Simulation summary

Ru [P6_3/mmc, #194], [0001] step on the (10-10) surface, average over 7-fold coordinated Ru atoms (cutoff 3.15 Å) on the unreconstructed (3-1-20) vicinal surface, monolayer-high steps, 6.7 Å wide terraces with closely spaced top two planes, PBEsol minimum-energy edge termination with 7-fold coordinated Ru as its least coordinated atom / DFT-PBEsol / z − z_bulk (z along the outward normal of the vicinal surface): -0.13 Å / average change from bulk in the lengths of bonds to neighboring atoms: -2.0 % / mean energy of the filled d states (EF set to zero): -2.55 eV
Pt [Fm-3m, #225], kink in the A-type step on the (111) surface, unreconstructed vicinal (15 13 23) surface, kink spacing 12.5 Å, terrace width 9.1 Å, Pt atom with coordination number 8 (cutoff 3.32 Å) / DFT-PBEsol / z − z_bulk (z along the outward normal of the vicinal surface): -0.13 Å / average change from bulk in the lengths of bonds to neighboring atoms: -1.1 % / mean energy of the filled d states (EF set to zero): -2.69 eV
Al3Sc [Pm-3m, #221], (110) facet, L12 structure, 17.3 Å slab, relaxed in the 1×1 cell, cut between atomic planes 1.44 Å apart, with Al and Sc outermost on one side and Al on the other, on the side cut with Al and Sc outermost, for the outermost Sc atom / DFT (r2SCAN) / out-of-plane displacement Δz from the bulk site (positive outward): 0.03 Å / magnitude of the lateral shift from the unrelaxed bulk position: 0.00 Å / q_Bader: 1.27 e / shortest scandium-aluminum distance: 2.867 Å
Mo [Im-3m, #229], [1-10] step on the (110) surface, Mo atom coordinated by 9 atoms within 3.25 Å, non-reconstructed (5 5 -2) vicinal with single-height steps separating terraces of width 7.8 Å / DFT-PBEsol / z − z_bulk (z along the outward normal of the vicinal surface): -0.17 Å / average change from bulk in the lengths of bonds to neighboring atoms: -2.4 % / mean energy of the filled d states (EF set to zero): -2.40 eV
Cu [Fm-3m, #225], [001] step on the (110) surface, Cu atom coordinated by 9 atoms within 3.03 Å, non-reconstructed (320) vicinal with single-height steps separating terraces of width 6.3 Å / DFT-PBEsol / z − z_bulk (z along the outward normal of the vicinal surface): -0.01 Å / average change from bulk in the lengths of bonds to neighboring atoms: -0.8 % / mean energy of the filled d states (EF set to zero): -2.59 eV
CoSi2, B step edge (close-packed, triangular microfacet) on the (111) face, fluorite structure, unreconstructed, full Si-Co-Si trilayer termination, single-layer step on vicinal (221), terrace width 10.8 Å, second most stable edge in PBEsol at midpoint chemical potentials, lowest-coordinated edge atom 4-fold Si, 1 excess Si per period relative to bulk and terraces, for the 9-fold coordinated Si atom (2.76 Å cutoff) / DFT-PBEsol / z − z_bulk (z along the outward normal of the vicinal surface): 0.14 Å / average change from bulk in the lengths of bonds to neighboring atoms: 0.6 %
TiN [Fm-3m, #225], (111) facet, slab thickness 17.1 Å, surface cell 1×1, ions relaxed, plane spacing d = 1.22 Å at the cut, as-cut terminations N and Ti, N side, Ti atom at depth 0.76 Å (outermost atom at 0) / DFT (r2SCAN) (remark: r2SCAN probably overstates the clean faces' magnetism) / out-of-plane displacement Δz from the bulk site (positive outward): 0.23 Å / magnitude of the lateral shift from the unrelaxed bulk position: 0.00 Å / q_Bader: 2.00 e / shortest titanium-nitrogen distance: 1.887 Å / on-site magnetic moment m: 0.00 μ_B
RuAl [Pm-3m, #221], step (edge ∥ [011]) on the (100) surface (Al termination), unreconstructed, one layer high, from the vicinal (3 -1 1) surface with terraces 6.3 Å wide, second lowest-energy edge termination in PBEsol at midway chemical potentials, whose least coordinated atom is Al with 4 neighbours, with 1 more Al atom per period than the crystal and its terraces would have, for the Al atom with 8 neighbours within 3.09 Å / DFT-PBEsol / z − z_bulk (z along the outward normal of the vicinal surface): -0.18 Å / average change from bulk in the lengths of bonds to neighboring atoms: -2.7 %
NiSi2, open [11-2] step on the (111) surface, fluorite structure, unreconstructed, terraces terminated by a complete Si-Ni-Si trilayer, single-layer step, from vicinal (132) with terrace width 7.6 Å, third most stable edge termination in PBEsol at mid-range chemical potentials, lowest-coordinated atom 4-fold Ni, Si deficit of 1 per period relative to bulk plus terraces, for the 6-fold coordinated Ni atom (2.80 Å cutoff) / DFT-PBEsol / z − z_bulk (z along the outward normal of the vicinal surface): -0.12 Å / average change from bulk in the lengths of bonds to neighboring atoms: -1.6 % / mean energy of the filled d states (EF set to zero): -2.85 eV
NiAl [Pm-3m], step along [1-10] on the (110) surface, unreconstructed, one layer high, from the vicinal (4 4 -1) surface with terraces 11.4 Å wide, lowest-energy edge termination in PBEsol at midway chemical potentials, whose least coordinated atom is Al with 7 neighbours, with 0.5 more Al atoms per period than the crystal and its terraces would have, for the Ni atom with 9 neighbours within 2.98 Å / DFT-PBEsol / z − z_bulk (z along the outward normal of the vicinal surface): -0.17 Å / average change from bulk in the lengths of bonds to neighboring atoms: -1.9 % / mean energy of the filled d states (EF set to zero): -2.01 eV
WSi2, [1-11] step on the (110) surface, C11b structure, unreconstructed, one layer high, from the vicinal (2 1 -1) surface with terraces 5.9 Å wide, second lowest-energy edge termination in PBEsol at midway chemical potentials, whose least coordinated atom is Si with 5 neighbours, with 1 more Si atom per period than the crystal and its terraces would have, for the Si atom with 7 neighbours within 3.13 Å / DFT-PBEsol / z − z_bulk (z along the outward normal of the vicinal surface): -0.04 Å / average change from bulk in the lengths of bonds to neighboring atoms: -0.2 %